Simulation summary

Calculations on the (3 3 -1) surface of RuAl in Pm-3m (unreconstructed, vicinal to (110), second lowest-energy edge termination in PBEsol at midway chemical potentials, whose least coordinated atom is Ru with 7 neighbours, with 0.5 fewer Al atoms per period than the crystal and its terraces would have) with DFT-PBEsol (remark: not checked against measurements) yield a workfunction of 4.8 eV.
Calculations on hexagonal ruthenium(6-1-50) in P6$_3$/mmc (miscut from (10-10), no reconstruction, short first interlayer spacing on the terrace, lowest-energy step-edge termination (PBEsol), minimum coordination number 7 at Ru) with RPBE on rescaled PBEsol geometries (remark: not checked against measurements) yield a workfunction of 4.5 eV. In the lab, Ru (hcp, P63/mmc) shows a work function of 4.8 eV (polycrystal).
With RPBE, we obtain for bare TiN(100) a workfunction of 2.7 eV.
With optB88-vdW//rev-vdW-DF2, we obtain for the (301) surface of CoSi in P213 (outer planes as cut: Si/Si/Si2/Co at depths of 0.0/0.1/0.3/0.6 Å) (remark: not checked against measurements) a workfunction of 4.9 eV. Measurements on CoSi (P213) find a work function of 4.87 eV (polycrystal).
With LDA on rescaled PBEsol geometries, we obtain for the (3 -1 1) face of cubic aluminum in Fm-3m (vicinal to (100), no surface reconstruction) (remark: not checked against measurements) a workfunction of 4.3 eV.
Calculations on 2 ML of pseudomorphic Pd on Mo(110) with r2SCAN+rVV10 (remark: the added element's arrangement is assumed) yield a workfunction of 5.3 eV.
Calculations on the (100) surface of Ni2Si in Pnma (outer planes as cut: Ni/Ni/Si/Si at depths of 0.0/0.6/0.9/1.2 Å, axes: 5.0 × 3.7 × 7.0 Å) with r2SCAN+rVV10//rev-vdW-DF2 (remark: not checked against measurements) yield a workfunction of 4.9 eV. When Ni2Si (Pnma) is measured, the work function is 4.79 eV (polycrystal).
Calculations on nickel disilicide(1 1 2) (structure: fluorite (C1), reconstruction: none, vicinal to: (111), terrace termination: full Si-Ni-Si layer, edge termination: third lowest in PBEsol energy at mid-range μ, least coordinated atom: Ni (CN 4), Si deficiency relative to bulk and terraces: 1 per period) with DFT-PBEsol (remark: not checked against measurements) yield a workfunction of 4.5 eV.
With r2SCAN+rVV10//rev-vdW-DF2, we obtain for orthorhombic titanium monosilicide(2 0 1) in Pnma (outer planes as cut: Ti/Ti/TiSi/Si at depths of 0.0/0.1/0.7/1.3 Å, axes: 6.5 × 3.6 × 5.0 Å) (remark: not checked against measurements) a workfunction of 3.5 eV.
Calculations on orthorhombic nickel monosilicide(1 0 2) in Pnma (outer planes as cut: Ni/Ni/Si/Ni at depths of 0.0/0.6/1.2/1.3 Å, axes: 5.2 × 3.4 × 5.6 Å) with optB88-vdW//rev-vdW-DF2 (remark: not checked against measurements) yield a workfunction of 4.4 eV. Measurements on NiSi (Pnma) find a work function of 4.82 eV.
Calculations on tetragonal zirconium trialuminide(0 0 1) in I4/mmm (outer planes as cut: Zr/Al/Al2/Al at depths of 0.0/0.1/2.3/4.4 Å, axes: 4.0 × 4.0 × 17.3 Å) with optB88-vdW//rev-vdW-DF2 (remark: not checked against measurements) yield a workfunction of 4.2 eV. As measured, ZrAl3 (phase not stated) has a work function of 3.31 eV (1400 K, approximate).
Calculations on Cu(111) with 1/4 ML of substitutional Al in the topmost layer with RPBE (remark: the added element's arrangement is assumed) yield a workfunction of 4.6 eV.
Calculations on cubic trimolybdenum silicide(1 0 0) in Pm-3n (outer planes as cut: Mo/Mo2Si/Mo/Mo2Si at depths of 0.0/1.2/2.4/3.7 Å) with optB88-vdW//rev-vdW-DF2 (remark: not checked against measurements) yield a workfunction of 4.2 eV.
With DFT-PBEsol, we obtain for graphene under 3% of biaxial tension a workfunction of 4.5 eV.
Calculations on two layers of pseudomorphic Pd on W(110) with DFT-PBEsol (remark: the added element's arrangement is assumed) yield a workfunction of 5.3 eV.
Calculations on cubic tantalum(3 2 0) in Im-3m (vicinal to (110), no surface reconstruction) with LDA on rescaled PBEsol geometries (remark: not checked against measurements) yield a workfunction of 4.6 eV. In experiments on Ta (Im-3m), the work function is 4.2 eV (thermionic cathode).
Calculations on monoclinic CuAl(1 0 0) in C2/m (outer planes as cut: Al/Al/Cu/AlCu at depths of 0.0/0.3/0.5/1.5 Å, axes: 12.1 × 4.1 × 6.9 Å) with r2SCAN+rVV10//rev-vdW-DF2 (remark: not checked against measurements) yield a workfunction of 4.4 eV.
With PBEsol on r2SCAN+rVV10 geometries, we obtain for clean TaC(100) a workfunction of 3.7 eV.
With RPBE//rev-vdW-DF2, we obtain for tetragonal tantalum trialuminide(1 0 1) in I4/mmm (outer planes as cut: Al/Al/Ta/Al at depths of 0.0/0.9/1.8/2.6 Å, axes: 3.8 × 3.8 × 8.6 Å) (remark: not checked against measurements) a workfunction of 3.8 eV. Measurements on Al3Ta (phase not stated) find a work function of 3 eV (1500 K, approximate).
With optB88-vdW//rev-vdW-DF2, we obtain for orthorhombic rhodium silicide(0 1 1) in Pnma (outer planes as cut: Si2/Rh2/Rh2/Si2 at depths of 0.0/0.7/1.0/1.7 Å, axes: 5.6 × 3.1 × 6.4 Å) (remark: not checked against measurements) a workfunction of 4.9 eV.
Calculations on Ir(111) under 1.5% of biaxial tension with DFT-PBEsol yield a workfunction of 5.6 eV.